Calculations on an orthorhombic MgNiO3(100) slab in Pnma, no. 62 (7.7 Å film) with r2SCAN+rVV10 yield an electron affinity of 6.36 eV.
With DFT-r2SCAN, we obtain for a trigonal Cd2RaSb2(10-11) slab in P-3m1, no. 164 (11.1 Å film) a surface energy of 0.30 J/m2.
Calculations on a monoclinic Ag2Ba2Se5Th(100) slab in C2/m, no. 12 (12.7 Å film) with DFT-r2SCAN yield a calculated smallest direct gap of 1.571 eV.
With r2SCAN+SOC, we obtain for hafnium replacing titanium in tetragonal Al8PdTi2 in P4/mmm, no. 123 (1 in 8) a density of states within about 0.4 eV of the Fermi level of 0.440 states/eV per atom.
With WC, we obtain for the (001) surface of CdHgTe2 in Pnma (12.0 Å film) an ionization energy of 4.73 eV.
Calculations on a neutral P vacancy (site 5 of 5) in InGa7P5As3 in Cm (32-atom cell, from the pure elements) with MS-B86bl (remark: doubtful: it includes the strain energy of another functional's geometry) yield a defect formation energy of 3.08 eV.
Calculations on monoclinic AlGaH2Na2P2 in Cm, no. 8 with DFT-PBEsol yield an energy of formation of -0.41 eV/atom.
Calculations on cubic Cr12PdRh3 in Fm-3, no. 202 with MS1 yield an energy of formation of 0.30 eV/atom.